vdW-DF3-opt2 gives WTiZrTe6 [P312] (remark: doubtful: the cell and its end members may not have kept one structure) a mixing energy relative to ZrTi2Te6 and ZrW2Te6 in the P-31m structure of 5.361 meV per atom.